Task: estimate the HSE06 result for TiMo$_5$ (space group Cmmm, no. 65).
Answer: computed band gap 0.00 eV

Task: estimate the HSE06 result for ErPSe$_4$ (space group I4$_1$/amd, no. 141) (remark: doubtful).
Answer: computed band gap 0.30 eV

Q: What does Hartree-Fock give for ordered Cd₀.₈Mg₀.₂Se₀.₁S₀.₁Te₀.₈ (space group P1)?
A: The computed band gap is 7.26 eV.

Task: estimate the HSEsol result for B2 RhAl (+2% biaxial strain parallel to (110)).
Answer: computed band gap 0.00 eV

Task: estimate the GW (G0W0 from PBE) result for CsRbH2 (space group P4/mmm) (+2.4% biaxial strain in the (110) plane).
Answer: computed band gap 4.36 eV

Q: What does HISS give for C$_9$H$_5$N (space group P-1, no. 2) (under 4 GPa)?
A: The computed band gap is 4.03 eV.

Q: What does r²SCAN+SOC give for LaYFe$_2$CSi$_2$ (space group Cm, no. 8) (uniaxial strain ∥ [010]: +2.4%)?
A: The computed band gap is 0.00 eV.

Q: What does HSE06 give for HfAu$_8$ (space group I4/mmm, no. 139)?
A: The computed band gap is 0.00 eV.